First-principles data

Within r²SCAN+U shifted to the HSE06 gap, triclinic Mn₂V₃Sb(PO₄)₆ (space group P1, No. 1) is found to have a long-wavelength limit of the optical refractive index n_∞ of 1.70, an optical dielectric constant of 2.89, an optical constant n at 589 nm of 1.72, a long-wavelength refractive-index anisotropy of 0.039, a Δn(589 nm) of 0.040 and an Abbe no. of 41. Within r²SCAN+rVV10 shifted to the HSE06 gap, orthorhombic CsHoZnSe₃ (space group Cmcm, No. 63) is found to have a long-wavelength limit of the optical refractive index n_∞ of 2.30, an optical dielectric constant of 5.27, an optical constant n at 589 nm of 2.42, a long-wavelength refractive-index anisotropy of 0.116, a Δn(589 nm) of 0.147 and an Abbe no. of 13. Within r²SCAN+rVV10 shifted to the HSE06 gap, C15H12FN3O2 (space group P-1) is found to have a long-wavelength limit of the optical refractive index n_∞ of 1.80, an optical dielectric constant of 3.24, an optical constant n at 589 nm of 1.87, a long-wavelength refractive-index anisotropy of 0.368, a Δn(589 nm) of 0.433 and an Abbe no. of 15. FrCl3 (space group Pnma) was studied in r²SCAN+rVV10 shifted to the HSE06 gap, where its long-wavelength limit of the optical refractive index n_∞ equals 1.89, its optical dielectric constant equals 3.58, its optical constant n at 589 nm equals 1.98, its long-wavelength refractive-index anisotropy equals 0.455, its Δn(589 nm) equals 0.553 and its Abbe no. equals 14. Within r²SCAN+rVV10 shifted to the HSE06 gap, rhombohedral La₇ReCl₁₂ (space group R3̄, No. 148) is found to have a long-wavelength limit of the optical refractive index n_∞ of 3.15, an optical dielectric constant of 9.90, an optical constant n at 589 nm of 2.45, a long-wavelength refractive-index anisotropy of 1.757, a Δn(589 nm) of 0.334 and an absorption threshold for vertical transitions at α = 1 μm⁻¹ of 0.45 eV. Within r²SCAN+rVV10 shifted to the HSE06 gap, trigonal Sr₂CdI₆ (space group P3̄1m, No. 162) is found to have a long-wavelength limit of the optical refractive index n_∞ of 1.98, an optical dielectric constant of 3.90, an optical constant n at 589 nm of 2.05, a long-wavelength refractive-index anisotropy of 0.027, a Δn(589 nm) of 0.032 and an Abbe no. of 19. Within r²SCAN shifted to the HSE06 gap, tetragonal Rb₃Cr(O₂)₄ (space group I4̄2m, No. 121) is found to have a long-wavelength limit of the optical refractive index n_∞ of 1.76, an optical dielectric constant of 3.08, an optical constant n at 589 nm of 1.79, a long-wavelength refractive-index anisotropy of 0.027, a Δn(589 nm) of 0.023 and an Abbe no. of 26. monoclinic Li₄BiMnO₆ (space group C2, No. 5) was studied in r²SCAN+U shifted to the HSE06 gap, where its long-wavelength limit of the optical refractive index n_∞ equals 2.04, its optical dielectric constant equals 4.15, its optical constant n at 589 nm equals 2.12, its long-wavelength refractive-index anisotropy equals 0.166, its Δn(589 nm) equals 0.186 and its absorption threshold for vertical transitions at α = 1 μm⁻¹ equals 2.52 eV. Within r²SCAN+rVV10 shifted to the HSE06 gap, monoclinic NaZnGaBr₄ (space group P2₁/m, No. 11) is found to have a long-wavelength limit of the optical refractive index n_∞ of 1.99, an optical dielectric constant of 3.96, an optical constant n at 589 nm of 2.06, a long-wavelength refractive-index anisotropy of 0.104, a Δn(589 nm) of 0.123 and an Abbe no. of 19. Within r²SCAN+rVV10 shifted to the HSE06 gap, hexagonal YBr₂F (space group P6₃/mmc, No. 194) is found to have a long-wavelength limit of the optical refractive index n_∞ of 1.91, an optical dielectric constant of 3.63, an optical constant n at 589 nm of 1.95, a long-wavelength refractive-index anisotropy of 0.001, a Δn(589 nm) of 0.002 and an Abbe no. of 32. Na4CeHo3S8 (space group R-3m) was studied in r²SCAN shifted to the HSE06 gap, where its long-wavelength limit of the optical refractive index n_∞ equals 2.06, its optical dielectric constant equals 4.24, its optical constant n at 589 nm equals 2.11, its long-wavelength refractive-index anisotropy equals 0.098, its Δn(589 nm) equals 0.112 and its Abbe no. equals 25. Within r²SCAN shifted to the HSE06 gap, monoclinic K₅BiO₅ (space group C2/c, No. 15) is found to have a long-wavelength limit of the optical refractive index n_∞ of 1.75, an optical dielectric constant of 3.06, an optical constant n at 589 nm of 1.81, a long-wavelength refractive-index anisotropy of 0.046, a Δn(589 nm) of 0.060 and an Abbe no. of 16. In the lab, Cu3(CO3)2(OH)2 (P21/c) shows a refractive index of 1.73 (azurite, at 589 nm) and a size of the birefringence of 0.107 (azurite, at 589 nm). azurite (Cu₃(CO₃)₂(OH)₂) was studied in r²SCAN shifted to the HSE06 gap, where its long-wavelength limit of the optical refractive index n_∞ equals 1.78, its optical dielectric constant equals 3.15, its optical constant n at 589 nm equals 1.82, its long-wavelength refractive-index anisotropy equals 0.083, its Δn(589 nm) equals 0.086 and its Abbe no. equals 24. Within r²SCAN+U shifted to the HSE06 gap, monoclinic CoAsO₂Cl (space group P2₁/m, No. 11) is found to have a long-wavelength limit of the optical refractive index n_∞ of 2.05, an optical dielectric constant of 4.19, an optical constant n at 589 nm of 2.10, a long-wavelength refractive-index anisotropy of 0.120, a Δn(589 nm) of 0.131 and an Abbe no. of 30. trigonal PaPuMoO₆ (space group P3̄1c, No. 163) was studied in r²SCAN shifted to the HSE06 gap, where its long-wavelength limit of the optical refractive index n_∞ equals 3.21, its optical dielectric constant equals 10.3, its optical constant n at 589 nm equals 0.88, its long-wavelength refractive-index anisotropy equals 0.120, its Δn(589 nm) equals 0.587 and its absorption threshold for vertical transitions at α = 1 μm⁻¹ equals 1.03 eV. Within r²SCAN shifted to the HSE06 gap, triclinic Ag₂CuAsO₄ (space group P1, No. 1) is found to have a long-wavelength limit of the optical refractive index n_∞ of 2.32, an optical dielectric constant of 5.40, an optical constant n at 589 nm of 2.44, a long-wavelength refractive-index anisotropy of 0.147, a Δn(589 nm) of 0.376 and an absorption threshold for vertical transitions at α = 1 μm⁻¹ of 1.69 eV.